We ran DFT-r2SCAN on ZnLuCsTe₃ (Cmcm) and found that its ρ_calc is 5.82 g/cm³, its energy relative to competing phases is -27 meV atom⁻¹ and its cohesive energy per atom is 3.48 eV per atom.

When cesium hexafluorotantalate(V) (CsTaF₆) (Fm3̄m) is calculated with DFT-r2SCAN, the enthalpy of formation is -3.50 eV per atom.

When TiFeSb (P4/nmm) is calculated with r²SCAN+rVV10, the magnetic moment is 0.40 μB per atom.

We ran DFT-r2SCAN on BaPdF4 (Cmc21) and found that its largest local moment is 1.31 μB, its spontaneous magnetization is 0.00 T and its E(lowest non-FM order) − E(FM) is -159 meV per magnetic atom.

We ran DFT-r2SCAN on Os₉Ru (R3m) and found that its ρ_calc is 21.52 g/cm³, its energy relative to competing phases is 33 meV atom⁻¹, its cohesive energy per atom is 7.91 eV per atom and its electronic DOS g(EF) is 0.64 per eV per atom.

When Cd₅Rh₄Gd (P4/m) is calculated with DFT-r2SCAN, the enthalpy of formation is -0.30 eV per atom.

When MoCrCl₆ (Fdd2) is calculated with r²SCAN+U+rVV10, the ρ_calc is 3.18 g/cm³ and the energy relative to competing phases is 3 meV atom⁻¹.

We ran DFT-r2SCAN on SnInPd₂Rh₂Mn₂ (R3̄m) (remark: the magnetic order is undecided) and found that its largest local moment is 4.09 μB, its spontaneous magnetization is 0.00 T, its abs(P(EF)) is 0.0 % and its E(lowest non-FM order) − E(FM) is -3.4 meV per magnetic atom.